Computed values

Si with 10% Ge, doped with 10^19.55 cm⁻³ Be, grown at 850 °C was studied in VASP (PBEsol), where its log10 of the holes per cm³ equals 18.45, its log10 of the compensating charge per cm³ equals 15.65 and its supersaturation equals 0.481 eV.
CdTe:Ag ([Ag] = 10^20.7 cm⁻³, growth temperature 1000 °C, anion share 1) was studied in our DFT code (r2SCAN), where its log10 of the holes per cm³ equals 20.39, its log10 of the solubility per cm³ equals 20.85 and its supersaturation equals -0.0301 eV.
Within VASP (PBEsol with hybrid band edges), ZnTe:As ([As] = 10^17.4 cm⁻³, growth temperature 920 °C, anion share 0.38) is found to have a log10 of the holes per cm³ of 17.37, a log10 of the compensating charge per cm³ of 14.27 and a supersaturation of -0.868 eV.
SnSe:Na ([Na] = 10^19.36 cm⁻³, growth temperature 500 °C, anion share 1) was studied in VASP (PBEsol with hybrid band edges), where its log10 of the holes per cm³ equals 19.41, its log10 of the compensating charge per cm³ equals 14.41 and its supersaturation equals -0.233 eV.
Within VASP (PBEsol), MoS2:Nb ([Nb] = 10^19.3 cm⁻³, growth temperature 1100 °C, anion share 1) is found to have a log10 of the holes per cm³ of 18.78, a log10 of the solubility per cm³ of 20.89 and a supersaturation of -0.964 eV.
Within our DFT code (r2SCAN), Ag/Pb co-doped SnSe (Ag: 10^18.52 cm⁻³, Pb: 10^18.4 cm⁻³, growth temperature: 300 °C, anion share: 1) is found to have a log10 of the holes per cm³ of 19.38, an acceptor level of 0.000865 eV, a log10 of the solubility per cm³ of 19.04 and a supersaturation of -0.0660 eV.
Within VASP (PBEsol with hybrid band edges), Mg/Sb co-doped InP (Mg: 10^19.25 cm⁻³, Sb: 10^20.3 cm⁻³, growth temperature: 1000 °C, anion share: 0.65) is found to have a log10 of the holes per cm³ of 18.30, a log10 of the solubility per cm³ of 19.32 and a supersaturation of -0.0142 eV.
Within VASP (PBEsol with hybrid band edges), ZnTe, doped with 10^19.8 cm⁻³ P, grown at 1000 °C with anion share 0.4 and 10^0 bar of hydrogen is found to have a log10 of the holes per cm³ of 19.77, an acceptor level of 0.0447 eV, a log10 of the compensating charge per cm³ of 18.52 and a supersaturation of 0.289 eV.
ZnTe, doped with 10^19.22 cm⁻³ P, grown at 1000 °C with anion share 0.3 was studied in our DFT code (r2SCAN), where its log10 of the holes per cm³ equals 19.22, its log10 of the compensating charge per cm³ equals 13.62 and its supersaturation equals -0.624 eV.
Within our DFT code (r2SCAN), GaAs, doped with 10^18.3 cm⁻³ Mg, grown at 900 °C with anion share 0.6 is found to have a log10 of the holes per cm³ of 18.30, an acceptor level of 0.0208 eV, a log10 of the compensating charge per cm³ of 13.52 and a supersaturation of -0.622 eV.
Ga-doped Si (10^20.21 cm⁻³) grown at 450 °C was studied in VASP (PBEsol with hybrid band edges), where its log10 of the holes per cm³ equals 20.07, its acceptor level equals 0.0431 eV and its supersaturation equals 0.695 eV.
Si co-doped with Ga (10^20.16 cm⁻³) and Sn (10^20.1 cm⁻³) and grown at 1200 °C was studied in HSE (25% exact exchange in Si, 33% in Ge) defect energies in mass action, where its log10 of the holes per cm³ equals 20.16 and its supersaturation equals 0.0582 eV.